Relaxed structures from a DFT study of an Al vacancy near the interface of Si3N4 on the polar faces of Al0.25Ga0.75N

They can include metastable forms and reference structures, such as a clean host or a free molecule. Learned potentials proposed many of the starting structures, and made any amorphous part.

A periodic cell (Al39Ga110H42N292Si100, charge +4, net moment 1 μB), relaxed in HSE06:
583
Lattice="11.0371 11.4701 0 -11.9201 11.4701 0 -0.3003 -0.2072 23.7841" pbc="T T T"
H 7.412 10.207 0.035
H -4.239 10.334 0.011
N 0.029 6.633 0.526
N -1.736 12.681 0.467
N 9.758 12.676 0.475
N -0.405 18.107 0.531
N -2.306 4.412 0.673
N -2.75 15.887 0.676
N 0.752 3.531 0.833
N 2.101 8.897 0.821
N -0.939 9.684 0.798
N -7.176 11.083 0.766
N 4.301 11.077 0.783
N -4.94 13.464 0.811
N 6.559 13.465 0.833
N -8.092 14.193 0.831
N 3.384 14.198 0.82
N 0.3 15.001 0.829
N -5.837 16.512 0.774
N 5.644 16.501 0.754
N 1.685 20.376 0.832
N -1.35 21.155 0.824
N -3.183 7.377 0.908
N -6.239 8.047 0.901
N 5.254 8.04 0.929
N -3.62 18.851 0.937
N 3.108 5.814 1.02
N -4.028 10.429 0.994
N 7.494 10.401 1.024
N -10.282 11.893 0.962
N 1.172 11.898 0.973
N 2.654 17.283 0.977
Ga -3.186 13.978 1.223
Ga 8.329 13.977 1.218
Al 0.412 1.687 1.343
Ga 1.763 7.036 1.349
Ga -1.353 7.859 1.31
Al -2.252 10.979 1.288
Al 9.278 10.978 1.316
Ga 6.137 11.738 1.325
Al -0.068 13.17 1.337
Ga -1.774 19.331 1.318
Ga -0.529 4.876 1.378
Ga -3.649 5.579 1.423
Ga 3.88 9.292 1.417
Al 0.803 10.191 1.377
Ga -5.396 11.755 1.413
Ga -8.552 12.369 1.423
Ga 2.895 12.395 1.355
Ga -6.243 14.673 1.391
Ga 5.238 14.681 1.37
Ga 2.118 15.576 1.435
Ga -0.975 16.355 1.38
Ga -4.087 17.042 1.435
Al 4.323 17.749 1.437
Ga 1.341 18.534 1.356
Al 0.408 21.664 1.409
Ga 2.575 4.087 1.455
Al 4.775 6.271 1.476
Ga -4.5 8.639 1.526
Ga -7.577 9.337 1.482
Ga 6.99 8.621 1.58
N -2.678 2.518 3.245
N -2.268 10.945 3.216
N 9.243 10.944 3.24
N -3.139 13.999 3.244
N 0.364 1.765 3.267
N -0.515 4.849 3.298
N -1.386 7.844 3.282
N 0.828 10.088 3.291
N -0.104 13.239 3.263
N 5.216 14.793 3.348
N -0.962 16.324 3.301
N -1.819 19.318 3.289
N 0.429 21.551 3.321
N 2.575 4.063 3.41
N -3.655 5.549 3.354
N -6.649 6.333 3.364
N 4.827 6.382 3.432
N 1.716 7.112 3.352
N -4.534 8.619 3.439
N -7.579 9.327 3.411
N 3.866 9.326 3.413
N -5.402 11.688 3.366
N 6.102 11.669 3.376
N -8.423 12.435 3.377
N 3.03 12.438 3.384
N -6.267 14.819 3.36
N 2.126 15.525 3.395
N -4.099 17.028 3.369
N 1.289 18.591 3.361
N 6.931 8.623 3.506
Ga 4.335 11.142 3.628
Ga 1.199 11.919 3.847
Ga -1.363 1.254 3.929
Ga -2.275 4.3 3.924
Al 3.032 5.837 3.898
Al 2.083 8.855 3.913
Ga -0.97 9.651 3.903
Ga 7.497 10.432 3.945
Ga -10.224 11.922 3.899
Ga -1.851 12.718 3.915
Ga -4.933 13.495 3.909
Ga 6.571 13.509 3.87
Ga 0.348 15.003 3.944
Ga -2.72 15.759 3.939
Al 2.601 17.312 3.883
Ga -1.348 21.114 3.916
Ga 0.805 3.527 3.953
Ga -0.053 6.608 3.975
Ga -3.161 7.348 3.959
Al -6.264 8.086 3.999
Al 5.192 8.129 4.043
Ga -4.044 10.441 3.95
Ga -7.137 11.148 4.024
Ga -8.017 14.229 3.982
Ga 3.461 14.255 3.951
Al -5.831 16.542 3.982
Al 5.648 16.538 3.958
Ga -0.468 18.081 3.977
Ga -3.573 18.802 3.966
Al 1.707 20.329 3.985
N 1.855 8.778 5.794
N 5.667 16.505 5.848
N 2.567 17.323 5.825
N -1.366 1.235 5.89
N 0.779 3.549 5.914
N -2.223 4.318 5.882
N 3.002 5.858 5.852
N -0.053 6.548 5.937
N -3.151 7.362 5.902
N -6.283 8.127 5.882
N -9.3 8.85 5.889
N -0.982 9.657 5.867
N 7.501 10.445 5.909
N -4.074 10.457 5.907
N -10.218 11.932 5.882
N 1.209 11.928 5.857
N -1.855 12.696 5.876
N -4.942 13.438 5.89
N 6.57 13.451 5.868
N -8.023 14.227 5.929
N 3.465 14.235 5.905
N 0.334 15.012 5.91
N -2.668 15.77 5.896
N -5.816 16.547 5.872
N -0.457 18.02 5.932
N -3.556 18.816 5.907
N -1.345 21.104 5.872
N 5.154 8.251 6.041
N -7.112 11.131 5.978
Ga -2.651 2.549 6.502
Ga 2.569 4.035 6.52
Al -0.497 4.792 6.513
Ga -3.608 5.568 6.488
Ga -6.698 6.329 6.505
Al 1.685 7.029 6.496
Ga -1.386 7.871 6.522
Ga -4.51 8.648 6.496
Ga 7.143 8.655 6.548
Al -7.575 9.366 6.517
Ga -10.608 10.146 6.545
Ga 0.753 10.171 6.548
Ga -2.309 10.921 6.533
Ga 9.332 10.917 6.548
Al -5.383 11.688 6.523
Ga -0.144 13.239 6.547
Ga -3.182 13.974 6.507
Ga -6.254 14.724 6.532
Ga 5.243 14.746 6.534
Ga 2.104 15.588 6.512
Al -0.94 16.275 6.518
Ga -4.035 17.015 6.507
Al 1.293 18.573 6.481
Ga -1.758 19.332 6.535
Ga 0.415 1.741 6.555
Ga 4.747 6.263 6.569
Al 6.537 11.802 6.63
Ga -8.459 12.433 6.56
Ga 2.7 12.711 6.645
N 4.559 9.331 6.683
N 4.404 9.298 7.933
N -2.711 2.493 8.439
N -0.485 4.771 8.408
N -3.647 5.544 8.423
N 1.741 7.085 8.382
N -4.53 8.621 8.44
N -7.549 9.323 8.406
N -5.384 11.681 8.427
N 6.142 11.691 8.409
N -3.16 13.964 8.447
N -0.917 16.249 8.412
N -4.079 17.011 8.437
N 1.302 18.555 8.37
N 0.427 1.696 8.522
N 2.615 4.005 8.481
N -6.645 6.306 8.464
N 4.839 6.258 8.492
N -1.368 7.906 8.469
N 7.037 8.607 8.453
N -10.617 10.184 8.515
N 0.832 10.188 8.509
N -2.281 10.918 8.484
N 9.238 10.911 8.489
N -8.493 12.467 8.52
N 2.98 12.452 8.49
N -0.019 13.157 8.509
N -6.281 14.736 8.487
N 5.198 14.745 8.48
N 2.177 15.462 8.465
N -1.776 19.372 8.471
Ga -2.279 4.308 9.035
Ga -0.088 6.555 9.033
Ga -3.178 7.353 9.017
Al 5.378 7.951 9.019
Al -6.254 8.086 9.027
Ga 4.36 11.176 8.977
Ga -2.704 15.761 9.036
Ga -0.449 18.058 9.033
Ga -3.526 18.783 9.04
Ga -1.368 1.234 9.12
Ga 0.852 3.499 9.143
Al -5.366 5.04 9.055
Ga 3.029 5.78 9.129
Ga -9.309 8.85 9.114
Ga -4.071 10.404 9.091
Ga 7.495 10.383 9.128
Ga -7.167 11.126 9.066
Ga -1.845 12.702 9.118
Ga -4.936 13.451 9.099
Ga 6.564 13.512 9.12
Al -8.015 14.214 9.109
Al 3.475 14.261 9.122
Ga 0.404 14.983 9.137
Al -5.782 16.449 9.073
Ga 2.592 17.287 9.094
Ga 1.811 8.753 9.237
Ga -0.998 9.692 9.215
Al -10.19 11.915 9.171
Al 1.244 11.911 9.193
Ga -1.325 21.153 9.21
N -2.28 4.302 10.948
N -5.349 4.982 10.941
N -0.01 6.631 10.945
N -3.134 7.369 10.918
N -6.264 8.072 10.911
N 5.214 8.077 10.863
N 4.278 10.998 10.888
N -0.45 18.098 10.949
N -3.565 18.837 10.931
N -4.047 10.401 11.048
N -7.21 11.036 11.002
N -8.011 14.227 11.003
N 3.468 14.211 10.995
N -2.715 15.773 10.952
N -5.78 16.455 10.954
N 2.528 17.294 11.033
N -1.408 1.285 11.051
N 0.825 3.487 11.129
N 2.971 5.83 11.051
N -9.295 8.793 11.074
N 2.17 8.792 11.08
N 7.442 10.402 11.053
N -10.232 11.91 11.085
N 1.239 11.9 11.076
N -1.85 12.755 11.052
N -4.877 13.441 11.062
N 6.598 13.439 11.057
N 0.384 14.951 11.123
N -0.925 9.745 11.213
N -1.356 21.215 11.213
Ga -0.509 4.845 11.545
Ga -0.947 16.327 11.542
Al -2.681 2.571 11.588
Ga -3.618 5.611 11.592
Ga 4.793 6.244 11.569
Ga -6.693 6.264 11.565
Ga -1.389 7.884 11.617
Ga -4.498 8.585 11.57
Ga 7.001 8.581 11.572
Al 3.939 9.24 11.583
Al -7.547 9.254 11.608
Ga -5.458 11.628 11.602
Ga 6.031 11.626 11.582
Al -3.133 14.042 11.587
Ga -4.047 17.073 11.6
Ga -1.804 19.359 11.62
Al 0.362 1.693 11.655
Al 1.668 7.024 11.714
Ga -8.443 12.421 11.712
Ga 3.028 12.413 11.673
Al -0.094 13.172 11.655
Ga -6.247 14.679 11.652
Ga 5.229 14.693 11.654
Al 1.235 18.533 11.685
Ga 2.611 4.028 11.803
Ga -2.365 11.028 11.787
Ga 9.152 11.021 11.788
Ga 2.16 15.521 11.796
Ga -10.521 10.107 11.882
Ga 0.916 10.124 11.924
H 0.229 1.488 13.228
H 3.226 12.48 13.237
H -0.184 12.936 13.226
H -8.239 12.58 13.287
N -2.536 2.939 13.384
N -4.503 8.265 13.448
N 6.974 8.267 13.442
N -5.822 11.497 13.431
N 5.647 11.492 13.403
N -2.97 14.411 13.385
N -0.681 5.191 13.458
N -3.4 5.759 13.496
N -6.465 6.094 13.453
N 5.01 6.1 13.455
N -1.493 7.805 13.497
N 4.052 8.685 13.522
N -1.121 16.662 13.459
N -3.841 17.23 13.503
N 0.949 18.621 13.549
N -1.93 19.275 13.501
N 1.382 7.155 13.554
N -7.422 8.68 13.552
N 2.948 4.282 13.664
N -6.346 14.606 13.737
N 5.129 14.595 13.729
N 2.508 15.741 13.659
N -9.905 9.828 13.811
N 1.564 9.831 13.809
N -2.894 11.467 13.806
N 8.588 11.457 13.799
H -0.019 4.526 13.893
Si -2.328 4.558 13.94
H -7.215 9.611 13.947
H 4.258 9.616 13.918
H 6.099 14.853 13.946
Si -2.764 16.029 13.942
H -0.459 15.997 13.891
Si -3.092 7.404 14.016
Si -5.994 7.607 14.047
Si 5.486 7.607 14.045
H -5.377 14.863 13.955
Si -3.524 18.872 14.016
Si -0.226 6.833 14.129
Si -0.655 18.304 14.126
Si -7.371 16.117 14.227
Si 4.105 16.121 14.223
H 0.456 2.642 14.319
Si 2.379 8.343 14.318
H 0.013 14.109 14.323
Si 1.94 19.812 14.32
H -2.157 10.979 14.368
H 9.324 10.969 14.367
Si -4.521 11.191 14.495
Si 6.958 11.177 14.474
Si -6.3 12.822 14.473
Si 5.189 12.819 14.47
Si -3.073 13.197 14.576
Si 8.413 13.187 14.569
N 0.555 3.392 15.01
N 0.113 14.859 15.013
Si 2.174 3.906 15.135
Si -10.577 10.606 15.109
Si 0.896 10.607 15.115
N 6.832 12.841 15.137
Si 1.731 15.375 15.133
N -4.648 12.857 15.156
N -10.388 12.278 15.377
N 1.091 12.276 15.379
N -0.805 10.655 15.528
N -1.245 22.124 15.525
N -2.276 4.309 15.602
N -2.717 15.78 15.605
N 5.683 7.66 15.748
N -3.021 7.852 15.714
N -8.546 14.219 15.709
N 2.933 14.215 15.704
N -3.463 19.324 15.714
N -1.372 1.835 15.763
N -5.794 7.654 15.754
N -4.892 10.179 15.789
N 6.583 10.176 15.777
N 4.224 11.947 15.758
N -7.255 11.951 15.774
N -1.813 13.308 15.767
N -0.393 6.786 15.87
N 4.257 16.308 15.949
N -0.834 18.256 15.87
Si -0.859 3.457 16.033
N -8.672 8.047 16.005
N 2.811 8.055 15.994
Si -1.301 14.928 16.037
N -7.22 16.313 15.951
Si -0.089 0.807 16.137
Si -0.534 12.28 16.141
Si -8.892 12.657 16.146
Si 2.586 12.656 16.145
H -2.447 5.095 16.214
H -2.889 16.566 16.216
N 1.943 5.26 16.253
Si -4.449 8.59 16.295
Si 7.031 8.59 16.294
N 1.501 16.725 16.254
Si -7.109 7.934 16.748
Si 4.37 7.936 16.747
N -10.197 10.021 16.743
N 1.278 10.015 16.741
Si -1.681 7.582 16.753
Si -6.21 10.87 16.782
Si 5.27 10.868 16.774
Si 4.09 14.82 16.846
Si -2.119 19.052 16.753
H -5.501 13.538 16.937
H 5.976 13.534 16.937
Si -7.386 14.822 16.85
Si 0.487 5.75 17.012
Si 0.045 17.222 17.013
Si 3.434 5.401 17.059
Si -0.372 10.198 17.149
Si 2.993 16.871 17.059
Si -0.81 21.667 17.146
Si -8.972 9.166 17.447
Si 2.507 9.168 17.448
N -7.24 9.581 17.376
N 4.238 9.583 17.373
N -0.411 4.216 17.472
N -0.854 15.688 17.475
N -6.231 13.84 17.587
N 5.242 13.832 17.582
H -4.674 6.052 17.699
H -5.118 17.529 17.708
N -1.187 8.916 17.788
N -9.33 12.836 17.789
N 2.154 12.83 17.79
N -1.627 20.387 17.787
N -0.145 0.313 17.856
N -2.082 6.43 17.944
N -0.584 11.784 17.859
N -2.525 17.905 17.948
N 4.044 6.715 17.951
N -4.402 8.771 18.007
N 7.072 8.776 18.006
N -5.08 11.597 18.033
N 6.395 11.593 18.028
N 3.608 18.178 17.952
N 3.493 4.016 18.064
N 3.052 15.48 18.062
H -9.885 12.098 18.194
H 1.586 12.097 18.187
N 0.599 6.753 18.44
N 0.155 18.222 18.443
H -3.183 13.622 18.528
H 8.302 13.62 18.527
Si -3.553 5.997 18.652
Si -4.116 10.365 18.73
Si 7.364 10.367 18.731
Si -3.995 17.471 18.659
Si -9.25 14.209 18.798
Si 2.226 14.208 18.797
Si -1.417 3.895 18.911
Si -1.863 15.368 18.912
N -1.828 2.213 18.977
Si -6.016 12.757 19.014
Si 5.461 12.752 19.01
N -2.273 13.686 18.974
N -3.124 4.433 19.201
Si -0.916 6.519 19.227
N -9.371 8.852 19.183
N 2.106 8.854 19.184
N -3.568 15.909 19.21
Si -1.359 17.993 19.233
Si -1.116 0.687 19.269
N -2.506 10.678 19.35
Si -1.563 12.16 19.269
N 8.972 10.678 19.351
Si -1.378 9.303 19.487
Si -1.815 20.775 19.485
Si -4.983 8.129 19.568
Si 6.493 8.132 19.569
Si 4.266 6.287 19.674
Si 3.826 17.759 19.672
N 1.296 3.038 19.826
Si 1.598 7.273 19.784
N -6.94 11.415 19.814
N 4.534 11.412 19.819
N 0.853 14.509 19.824
Si 1.158 18.744 19.785
N -0.548 4.987 19.937
N -0.994 16.458 19.94
N -8.114 13.776 19.988
N 3.359 13.775 19.992
N -6.504 16.389 20.038
N 4.98 16.383 20.032
N 2.558 5.87 20.127
N -3.986 6.865 20.103
N -6.589 7.932 20.122
N 4.886 7.937 20.121
N 2.117 17.338 20.125
N -4.43 18.344 20.109
N -1.585 7.779 20.17
N -4.842 9.757 20.17
N 6.631 9.763 20.172
N -5.529 13.964 20.233
N 5.95 13.956 20.227
N -2.033 19.256 20.176
Si -4.377 4.058 20.289
Si -4.823 15.534 20.298
N -0.034 9.896 20.438
Si -9.762 10.07 20.42
Si 1.707 10.069 20.42
N -9.783 11.796 20.358
N 1.691 11.795 20.362
N -0.47 21.366 20.435
Si 1.127 4.666 20.464
Si 0.683 16.14 20.463
Si 4.777 9.742 20.648
Si -7.032 14.847 20.616
Si 4.45 14.846 20.605
Si -6.697 9.746 20.65
Si -8.151 12.211 20.653
Si 3.321 12.211 20.652
Si 1.128 1.605 20.902
Si 0.679 13.078 20.898
N -0.491 0.941 20.995
H -0.392 10.709 20.953
N -0.937 12.414 20.995
H -0.828 22.176 20.954
Si -2.794 7.382 21.315
H 0.142 8.23 21.347
Si -3.239 18.859 21.324
H -0.294 19.703 21.346
N 0.693 7.374 21.402
N 0.25 18.842 21.399
N -8.34 9.895 21.518
N 3.131 9.89 21.524
Si -4.219 10.094 21.765
Si 7.253 10.104 21.765
N -4.135 4.323 22.032
N -3.552 11.752 22.012
N 7.928 11.756 22.014
N -4.584 15.807 22.041
N 0.775 4.836 22.184
N -1.941 6.034 22.212
N -3.278 8.747 22.182
N 8.184 8.754 22.196
H 7.112 12.339 22.219
N 0.33 16.308 22.182
N -2.385 17.513 22.22
N -5.948 10.152 22.257
N 5.525 10.156 22.263
H -4.366 12.31 22.288
N -7.855 12.418 22.333
N 3.609 12.414 22.343
N -7.419 15.125 22.275
N 4.065 15.122 22.266
Si -1.666 1.261 22.355
N 1.662 2.3 22.396
N -1.374 3.038 22.384
H -6.016 6.156 22.392
H 5.451 6.158 22.406
Si -2.12 12.735 22.354
N 1.215 13.772 22.395
N -1.823 14.514 22.38
Si -0.177 6.242 22.474
Si -0.616 17.718 22.48
Si -2.524 4.411 22.676
Si -2.972 15.888 22.681
Si -7.43 10.833 22.796
Si 4.041 10.829 22.785
Si -6.167 16.234 22.79
Si 5.32 16.233 22.774
Si 0.368 3.354 22.888
Si -8.503 13.888 22.889
Si 2.968 13.902 22.871
Si -0.086 14.829 22.883
H 1.856 8.663 23.583
H -1.319 9.446 23.561
H 1.455 20.159 23.596
H -1.697 20.933 23.585
H -3.537 7.34 23.682
H -6.51 7.896 23.666
H 5.016 7.862 23.693
H -3.985 18.823 23.712
